* hexagonal LiBa2CuP2(11-20) (P-6m2), thickness t = 8.6 Å: DFT (LDA) E_vac − E_CBM 2.43 eV
* orthorhombic Ba3Al2Sn2 (Immm): r2SCAN+SOC (remark: doubtful: it includes the strain energy of another functional's geometry) E_f -0.64 eV atom⁻¹
* tetragonal Hf4ZrRh (P4/mmm): DFT-PBEsol volume 20.1 Å³/atom
* monoclinic Sn3Ge4 (C2/m): DFT-PBEsol shear sound speed (polycrystalline) 2.382 km s⁻¹, Debye temperature from elastic constants 260.3 K